First-principles data

When Cu2Au (space group Pnma) is calculated with r²SCAN, the formation energy is 0.0 eV per atom. We ran r²SCAN on Ti5LiN6 (space group C2/m) and found that its formation energy is -1.8 eV per atom. We ran r2SCAN+rVV10 on Cu3KSe3 (space group Pm-3n) and found that its formation energy is -0.5 eV per atom. When GaCo2Nb2Sb (space group P-4m2) is calculated with r²SCAN, the formation energy is -0.4 eV per atom. We ran r²SCAN on Y5CaAs4 (space group R-3m) and found that its formation energy is -1.4 eV per atom. We ran r²SCAN on HgTl2S2 (space group P21/c) and found that its formation energy is -0.3 eV per atom. When PdLaNaO3 (space group C2/m) is calculated with r²SCAN, the formation energy is -2.1 eV per atom. We ran r²SCAN on ZnCoNaH6 (space group P3m1) and found that its formation energy is -0.1 eV per atom.